Calculated properties

1. Ru2PtNi in P4mm, tetragonal: MACE-MPA-0 (machine-learned potential) atomic volume 13.7 Å3/atom
2. ordered Sc0.75In0.25N in I4/mmm, tetragonal: SevenNet-0+D3(BJ) (machine-learned potential) atomic volume 11.6 Å3/atom